Y6BiSb2O6 in Fmmm was studied in optB88-vdW (remark: doubtful), where its density of states N(E) averaged over approximately EF ± 0.4 eV equals 0.149 states/eV per atom.

A neutral N vacancy (4-fold site) in PdNi3N in Cm (30-atom cell) was studied in optPBE-vdW (remark: doubtful: the average over energy may be far from the value at the Fermi level itself, and can even change the other way), where its density of states N(E) averaged over approximately EF ± 0.4 eV equals 1.326 states/eV per atom.

A neutral H interstitial in Nb₁₄MoIn in #123 (32-atom supercell) was studied in SOGGA11, where its density of states N(E) averaged over approximately EF ± 0.4 eV equals 1.035 states/eV per atom.

Within r2SCAN, CrGe₂ in #62 is found to have a density of states N(E) averaged over approximately EF ± 0.4 eV of 0.270 states/eV per atom, a G_VRH of 117.9 GPa, an aggregate Young's modulus Y (VRH) of 282.7 GPa, a Poisson's ratio (Voigt–Reuss–Hill average) of 0.199, a speed of sound (longitudinal, polycrystalline) of 6.378 km s⁻¹ and a transverse sound velocity vt of the polycrystalline aggregate of 3.910 km s⁻¹.